DFT results

formula, system, method, remark, energy measured from the polar state [meV per 10-atom cell]
monolayer CuInP2S6 in the CuInP2S6-type structure, "in a form with the mobile ion in the middle plane, moved towards the phosphorus, on the polar form's lattice", r2SCAN+rVV10, not checked against measurements, 252.57